formula, case, theory, result
"Mg/Ti co-substituted GaN in the layered hexagonal phase, kept flat, with cation-site fractions of 16.7% and 16.7%, respectively", "Ga32Mg8Ti8N48 SQS supercell, one configuration, coherent with wurtzite (0001) at +2% biaxial strain", r2SCAN+rVV10, effective coordination number of Ga 3.4; mean bond length of Ga 1.910 Å; effective coordination number of Mg 4.0; mean bond length of Mg 2.036 Å; effective coordination number of Ti 3.9; mean bond length of Ti 1.930 Å
"layered hexagonal GaN doped with 8.33 cat% In, held flat", "Ga44In4N48 SQS supercell, one configuration, coherent with wurtzite (0001) at -3% biaxial strain", r2SCAN+rVV10, effective coordination number of Ga 3.2; mean bond length of Ga 1.850 Å; effective coordination number of In 3.3; mean bond length of In 2.069 Å; effective coordination number of N 3.1; mean bond length of N 1.857 Å
"vacancy-compensated Ga-doped Pca2₁ Hf0.25Zr0.75O2, Ga on 6.25% of cation sites and vacancies on 1.56% of O sites", "relaxed lattice parameters and positions (zero stress), one Zr23Hf7Ga2O63 SQS, no configurational averaging", r2SCAN+rVV10, effective coordination number of Ga 4.9; mean bond length of Ga 1.958 Å; effective coordination number of Zr 6.5; mean bond length of Zr 2.138 Å; effective coordination number of Hf 6.6; mean bond length of Hf 2.127 Å
monoclinic (P21/c) Hf0.5Zr0.5O2 with Ga on 6.25% of the cation sites and P on 6.25% of the cation sites, "stress-free, one quasi-random Hf14Zr14Ga2P2O64 cell", r2SCAN+rVV10, effective coordination number of Ga 4.9; mean bond length of Ga 1.954 Å; effective coordination number of Hf 6.4; mean bond length of Hf 2.115 Å; effective coordination number of Zr 6.3; mean bond length of Zr 2.124 Å
B1-phase GaN with Li occupying 4.17% and Nb occupying 4.17% of cation sites, "relaxed lattice parameters and positions (zero stress), one Ga44Li2Nb2N48 SQS, no configurational averaging", r2SCAN+rVV10, effective coordination number of Ga 5.9; mean bond length of Ga 2.102 Å; effective coordination number of Nb 5.5; mean bond length of Nb 2.081 Å; effective coordination number of Li 5.9; mean bond length of Li 2.214 Å